First-principles data

According to HSE06, S migration by the vacancy mechanism in SnO (P4/nmm) (tetragonal, on O's site, paired with a vacancy of O, charge +2) has a migration barrier within the (0 0 1) plane of 0.74 eV and a highest saddle-point energy for solute jumps of 0.18 eV.
According to r2SCAN+rVV10, an Ag<sub>2</sub>CdSiSe<sub>3</sub>S(001) slab (Cm) (top layer half a layer of Ag, then 2 Se, from the bulk band edges) has an electron affinity of 4.10 eV.
At the DD-RSH-CAM level, the Ag<sub>Ti</sub> defect in rutile TiO<sub>2</sub> shows a transition level ε(+1/0) measured from the VBM of 0.73 eV, a transition level ε(+1/0) measured down from the CBM of 3.34 eV, a transition level ε(0/-1) measured from the VBM of 0.82 eV, a transition level ε(0/-1) measured down from the CBM of 3.25 eV, a transition level ε(-1/-2) measured from the VBM of 1.50 eV and a transition level ε(-1/-2) measured down from the CBM of 2.57 eV.
According to r2SCAN+rVV10, a Pr<sub>2</sub>Co<sub>2</sub>I(10-10) slab (P6<sub>3</sub>/mmc) (top layer half a layer of Pr, then Co<sub>2</sub>I) has an outward displacement of the outermost Pr atoms relative to the slab centre of -0.08 angstrom.